According to r²SCAN, beta-MoO3 (300 K) has a cubic forces at classical thermal displacements percent of harmonic of 14, a four phonon percent of heat carrying phonons scattering of 12 and a tunnelling percent of conductivity of 11.
At the r2SCAN+rVV10 level, LiSrSb (#62) shows a vibrational free energy (50 K) of 30 meV/atom, a vibrational free energy (100 K) of 25 meV/atom, a vibrational free energy (200 K) of 3 meV/atom, a vibrational free energy (298 K) of -29 meV/atom, a vibrational free energy (600 K) of -171 meV/atom and a vibrational free energy (1000 K) of -418 meV/atom.